First-principles data

1. ZnAu$_2$SiSe$_4$ [Pmn2$_1$], under uniaxial strain of -2% in the [001] direction: MACE-MPA-0+D3(BJ) (machine-learned potential) strain energy per atom 1.530 meV atom⁻¹, axial stress under uniaxial loading (tensile positive) -1.077 GPa
2. SnZrS$_4$ [P$\bar{4}$m2], -3% uniaxial deformation along [001], cell otherwise fixed: vdW-DF2 strain energy per atom 4.400 meV atom⁻¹, axial stress under uniaxial loading (tensile positive) -1.728 GPa
3. CuCsAs [C2/m], ε$_{biax}$ = -1.5% in the (100) plane, all other strains zero: HSE12s (remark: doubtful: the k-mesh, or the interpolation on it, may be too coarse) strain energy per atom 3.369 meV atom⁻¹, avg. in-plane stress (+ = tension) -1.114 GPa
4. ordered Hg$_{0.25}$Zn$_{0.75}$S [P3m1], +2% biaxial strain parallel to (0001): CHGNet 0.3.0 (machine-learned potential) strain energy per atom 4.785 meV atom⁻¹, avg. in-plane stress (+ = tension) 1.703 GPa
5. Ga$_6$NP$_5$ [P3m1], +1% biaxial strain parallel to (0001): DFT-r2SCAN strain energy per atom 2.388 meV atom⁻¹, avg. in-plane stress (+ = tension) 2.149 GPa
6. GaIn$_4$Au$_3$Ba$_2$ [P$\bar{4}$m2], -0.5% biaxial strain parallel to (100): DFT-PBEsol (remark: doubtful) strain energy per atom 0.492 meV atom⁻¹
7. Al$_4$Pd$_5$Y [P4/mmm], under uniaxial strain of +1.5% in the [100] direction: MACE-MPA-0 (machine-learned potential) strain energy per atom 0.640 meV atom⁻¹, axial stress under uniaxial loading (tensile positive) 0.873 GPa
8. tetragonal perovskite strontium hafnate, under uniaxial strain of -0.75% in the [110] direction: PET-MAD-S 1.6 (machine-learned potential) strain energy per atom 0.680 meV atom⁻¹, axial stress under uniaxial loading (tensile positive) -2.118 GPa